Computed values

formula, symmetry, theory, permittivity at 633 nm (ε1), permittivity at 633 nm (ε2)
rhombohedral Er2Rh3Ge, "R-3m, no. 166", r2SCAN, -1.5, 24
Nb4GaAlC2, P-6m2, r2SCAN, 6.5, 16
monoclinic Nb2Se3, "P2_1/m, no. 11", r2SCAN, 11, 10
trigonal Nb4Al2CN, "P-3m1, no. 164", r2SCAN, 3.5, 21
rhombohedral Th2CP, "R-3m, no. 166", r2SCAN, 6.2, 9.0
cubic HfNi4Ga, "F-43m, no. 216", r2SCAN, 0.99, 21
rhombohedral SrSn2As2, "R-3m, no. 166", r2SCAN+rVV10, 17, 14
orthorhombic NpRhIr2B2, "Cmmm, no. 65", r2SCAN, 3.8, 25
orthorhombic Hf2MoZn2, "Cmmm, no. 65", r2SCAN, 3.1, 12
tetragonal CaRhCuSi2, "I-4m2, no. 119", r2SCAN, -7.9, 7.6
monoclinic Hf3Zr2NbN6, "C2/m, no. 12", r2SCAN, -19, 8.0
tetragonal Ca5AgIn4, "P4/mmm, no. 123", r2SCAN, -8.3, 9.1
tetragonal Ta2NbB2, "P4/mbm, no. 127", r2SCAN, 2.9, 23
Ni2GeTe, Pmmn, r2SCAN, -8.7, 15
tetragonal Ca3LaGa4, "P4/mmm, no. 123", r2SCAN, -7.1, 20
tetragonal Ni5CuZn4, "P4/mmm, no. 123", r2SCAN, -7.8, 15